First-principles data

According to BEEF-vdW, AgSrO2 (C2/m) has an E_f of -1.58 eV atom⁻¹. At the HSE06 hybrid DFT level, In2YKBr6 (R3) shows an E_f of -1.57 eV atom⁻¹. In the lab, LiBF4 (P3121) shows a formation enthalpy of -1838.4 kJ/mol (298 K). According to DFT (PBEsol), lithium borofluoride (Cmcm) has an E_f of -2.98 eV atom⁻¹. According to vdW-DF2, Fe2Ni (Cmmm) has an E_f of 0.02 eV atom⁻¹. At the SevenNet-l3i5 (machine-learned potential) level, Ag2KPO4 (I-42m) shows an E_f of -1.47 eV atom⁻¹. According to DFT-LDA, Cu3BaSi (R3m) has an E_f of -0.07 eV atom⁻¹. According to MACE-MPA-0 (machine-learned potential), ordered In1.5Al0.5S3 (R3) has an E_f of -0.63 eV atom⁻¹. At the MACE-MPA-0 (machine-learned potential) level, ZnRh2Ge (Fm-3m) shows an E_f of -0.51 eV atom⁻¹.